tetragonal (P42/nmc) ZrO2 (clamped to the polar phase's (111) plane at +2% biaxial strain, in its own lowest orientation) was studied in r2SCAN+rVV10, where its average Bader charge per Zr atom equals 2.69 e and its average Bader charge per O atom equals -1.35 e.